DFT results

When a lattice Sb atom given an initial recoil energy in Sb₂Te₃ (tetradymite structure, primary knock-on atom coordinated by 6 Te, 140-atom simulation cell at 0 K with the r2SCAN+rVV10 lattice, Miller-Bravais recoil direction [-0.49 -0.51 1 -0.26], 24° from the nearest bond direction, straight-line path passing 1.3 Å from the Te atom 2.9 Å ahead, single 13.1 eV recoil event) is calculated with PBEsol on r2SCAN geometries (remark: not checked against measurements), the stored defect energy after relaxation is 2.79 eV.